Simulation summary

formula	space group	system	method	remark	result
In3Sr	P63/mmc	(0001) surface, 10.0 Å film	DFT (PBE)	-	work function 3.11 eV
Ca3Si5Ge	R3	-	DFT (PBEsol)	doubtful: it includes the strain energy of another functional's geometry	formation energy -0.41 eV/atom
Fe1 Ni1	R-3m	(10-10) surface, d$_{slab}$ = 3.6 Å	DFT (PBEsol)	-	net magnetic moment 1.77 μB/atom
HfNbCN	R3m	-	DFT (PBE)	-	density of states within about 0.4 eV of the Fermi level 0.318 states/eV per atom